Na2Rh3Se6 (C2/m, no. 12) by r2SCAN meta-GGA → net magnetic moment μ 0.00 μB per atom
K3Ni2F8 (Pmma, no. 51) by r²SCAN+U → net magnetic moment μ 0.00 μB per atom
Cs2CuBr4 (Pnma, no. 62) by r²SCAN+rVV10 → net magnetic moment μ 0.00 μB per atom
Rb3VO4 (Cc, no. 9) by r2SCAN meta-GGA → net magnetic moment μ 0.00 μB per atom